crystal & space group & case & theory & remark & result \\
\hline
PbInTi6 & Fm-3m & no spin & r2SCAN & - & energy of formation -0.12 eV per atom \\
Ga2NaCsTe4 & I422 & - & HSEsol & - & volume 32.6 Å³ per atom \\
CdAgCa2O4 & C2/m & - & PBE0 & - & computed least direct gap 3.04 eV; density 5.62 g/cm³ \\
PdK2As2 & Cmcm & (010) slab & r2SCAN & - & semilocal ionisation energy 1.96 eV; semilocal electron affinity 1.00 eV \\
FeOF (iron oxyfluoride) & Pmn21 & - & a study of an altermagnet's splitting in HSE06 (with r²SCAN's k-mesh correction) & - & mean altermagnetic splitting in HSE06 0.079 eV \\
Fe7O8 & Immm & - & r²SCAN+U & - & energy of formation -1.46 eV per atom \\
GdBe13 & Fm-3c & - & r²SCAN+rVV10 & the magnetic order is undecided & largest atomic moment 7.12 μB; magnetisation 0.65 T; size of the spin polarisation at Fermi level 8 % \\
CoMnB & P-62m & - & r2SCAN & - & energy of formation -0.37 eV per atom \\